Simulation summary

Li3TlTiS4 (P-43m); r2SCAN+rVV10; average electron effective mass: 2.00 m_0
NpTl2NaCl6 (C2/m); r2SCAN+rVV10; average electron effective mass: 9.70 m_0
BaLaAuTeS2 (Cmcm); r2SCAN+rVV10; average electron effective mass: 0.87 m_0
ZrSnO4 (C2/c); r2SCAN; average electron effective mass: 0.76 m_0
YLaS2F2 (P4mm); r2SCAN; average electron effective mass: 0.46 m_0
MoNbMnO6 (P42nm); r2SCAN+U; average electron effective mass: 2.80 m_0
LiRbSeF6 (P312); r2SCAN; average electron effective mass: 1.80 m_0
PuSr2KO5 (Immm); r2SCAN; average electron effective mass: 41.00 m_0
BiNa5Te4 (Immm); r2SCAN+rVV10; average electron effective mass: 0.28 m_0
ZnRbSbBr6 (P312); r2SCAN+rVV10; average electron effective mass: 1.30 m_0
titanite-type NaFeAsO4F; r2SCAN+U; average electron effective mass: 16.00 m_0
TaPaCdO6 (P-31c); r2SCAN; average electron effective mass: 18.00 m_0